Calculations on BeDy3CrS7 in P6_3, no. 173 with PBE yield a heat of formation of -1.88 eV/atom.
With PBE+U, we obtain for K2Ti6V2O17 in C2/m a heat of formation of -3.15 eV/atom.